Task: estimate the LDA result for In₂NP (space group P3m1) (at 1.5 GPa) (remark: doubtful: the result may have an error that comes from the set-up or the analysis).
Answer: mean distance from the In site to its first shell of neighbours 2.273 Å

Task: estimate the GGA-PBEsol result for In3NPAs (space group Cm) (remark: doubtful: the result may have an error that comes from the set-up or the analysis).
Answer: mean distance from the In site to its first shell of neighbours 2.391 Å